Simulation summary

* RhCuGa2 (space group P21): r²SCAN+rVV10 density 9.36 g/cm³, energy above competing phases 39 meV/atom, cohesive energy 4.45 eV/atom, states at Fermi level 0.26 per eV per atom
* CdAl2SnAs4 (space group I-4): r²SCAN density 4.79 g/cm³, energy above competing phases 15 meV/atom, cohesive energy 3.27 eV/atom
* KSr2Cr4P4 (space group P4/nmm): r²SCAN+rVV10 largest atomic moment 2.81 μB, magnetisation 0.00 T, size of the spin polarisation at Fermi level 0.00 %, lead of parallel spins over the best other order -130 meV per magnetic atom
* Ti3AlN (space group Pm-3m): r²SCAN bulk modulus 174 GPa